Simulation summary

When the Ni_Al defect (site 3 of 6) in Al₆Cu₃Mn (space group No. 156) (1-in-24 replacement) is calculated with r2SCAN meta-GGA, the density of states within about 0.4 eV of the Fermi level is 0.309 states/eV per atom, the spin polarisation near the Fermi level is -34.33 %, the net spin moment of the cell is 9.289 μB and the largest spin moment on one atom is 2.785 μB.
When the Cu_Pd defect in Pd₃Se₈ (space group No. 148) (1-in-9 replacement) is calculated with DFT (PBEsol), the substitution energy is 0.7 eV.
We ran DFT (PBEsol) on MoLiNa₂O₃F₃ (space group No. 146) and found that its elastic constant C44 is 25.17 GPa, its Poisson's ratio (Hill average) is 0.289, its longitudinal speed of sound in a polycrystal is 4.993 km/s, its transverse speed of sound in a polycrystal is 2.720 km/s and its elastic Debye temperature is 390.3 K.
When the (110) surface of TiVMoCo (space group F-43m) (8.4 Å film) is calculated with r2SCAN meta-GGA, the work function is 4.6 eV.
When the (001) face of Al₆CoRh₂Ru₃ (space group No. 71) (12.5 Å thick) is calculated with HSE06 hybrid DFT, the work function is 4.8 eV.
We ran DFT (PBEsol) on the Te_Se defect (next to 1 Nb and 2 Zr) in a sheet of NbZr₂Se₆ (1-in-18 replacement) and found that its substitution energy is 0.7 eV.
When YGe₂TaO₈ (space group No. 119) is calculated with B3PW91, the calculated widest gap near the Fermi level is 5.560 eV and the calculated gap between filled and empty levels is 5.560 eV.
We ran DFT-LDA on the (10-10) surface of Mn2Ge (space group P63/mmc) (10.7 Å film) (remark: doubtful: it includes the strain energy of another functional's geometry) and found that its surface energy is 2.3 J/m2.
We ran HSE06 hybrid DFT on the Sc_Ta defect in Mo₆VTa (space group No. 123) (1-in-4 replacement) and found that its density of states within about 0.4 eV of the Fermi level is 0.457 states/eV per atom.
We ran HSE06 hybrid DFT on the (010) face of Sc₅MgSe₆ (space group No. 12) (5.7 Å thick) and found that its calculated band gap is 0.0 eV.
We ran r2SCAN meta-GGA on the (10-10) face of D019 Fe₃Ge (8.8 Å thick) (remark: doubtful: it includes the strain energy of another functional's geometry) and found that its surface energy is 1.4 J/m2.
When GaAlCuAgSe₄ (space group No. 6) is calculated with r2SCAN meta-GGA, the formation energy is -0.6 eV/atom.
When the Ga_In⁰ defect (site 1 of 2) in GaIn₄Te₃Se₂ (space group No. 12) (30-site supercell) is calculated with HSE06 hybrid DFT, the density of states within about 0.4 eV of the Fermi level is 0.384 states/eV per atom.
When the As_Po defect in CdBa₂PoO₆ (space group No. 225) (1-in-4 replacement) is calculated with DFT (PBEsol), the substitution energy is -0.8 eV.
We ran vdW-DF-C09 on the Br_F defect in RbCl₂F (space group No. 8) (1-in-9 replacement) (remark: doubtful: it includes the strain energy of another functional's geometry) and found that its substitution energy is 1.6 eV.
When a two-dimensional structure of ScOBr is calculated with r2SCAN meta-GGA, the ionization energy is 7.6 eV.